Calculated properties

PBEsol run on AuKS2 [#47] finished: atomic volume = 25.8 Å³/atom
OFR2 run on Hf2Mn3Fe [R-3m], +2% uniaxial strain along [0001] finished: N(E) within ~0.2 eV of EF = 0.774 states/eV per atom, spin polarization near the Fermi level = 16.14 %, largest single-site spin moment (m_max) = 1.748 μB